First-principles data

Within LAK on r2SCAN geometries, an O atom (bonded to 2 Ga and 1 Zn at 1.83 to 1.86 Å) in a-InGaZnO$_{4}$ (low density, 5.53 g/cc) (defect-free, melt-quenched sample 8) (remark: such values missed their lab check; a learned potential made the glass) is found to have a quadrupole coupling C_Q of ¹⁷O of 4.48 MHz.